Computed values

crystal & space group & method & optical dielectric constant (real part, 633 nm) & imaginary part of the dielectric function at 633 nm \\
\hline
La2ScIn & I4/mmm, tetragonal & r²SCAN & -6.6 & 27 \\
Nb14MoZn & P4/mmm & r²SCAN & -14 & 26 \\
TiVSnC & P-3m1, trigonal & r²SCAN & 2.3 & 15 \\
Sc7In & Fm-3m, cubic & r²SCAN & -6.7 & 11 \\
SrCaNiGa & R3m & r2SCAN+rVV10 & -7.7 & 8.2 \\
Y3MgCu3 & Cmcm & r²SCAN & -12 & 12 \\
LaY4S6 & Cmcm & r²SCAN & -1.9 & 3.7 \\
Zr3Ni4 & R-3, rhombohedral & r²SCAN & 2.6 & 21 \\
Cu3PO4 (copper(I) phosphate) & P-43m, cubic & r²SCAN & 4.5 & 1.1 \\
SrPdAgSb2 & I-4m2, tetragonal & r2SCAN+rVV10 & -2.4 & 12 \\
Zr3Hg & Pm-3n & r²SCAN & -14 & 22 \\
VCuZn2 & P4/mmm, tetragonal & r²SCAN & 2.8 & 24 \\
Mg6Ag5Bi & Immm & r²SCAN & -22 & 20 \\
Sn4Sb2TeSe & Fmm2 & r2SCAN+rVV10 & -15 & 31 \\
Hf2NiSi2 & P4/mbm, tetragonal & r²SCAN & 0.33 & 23 \\
BaMg4Al & Pmma, orthorhombic & r²SCAN & -12 & 29 \\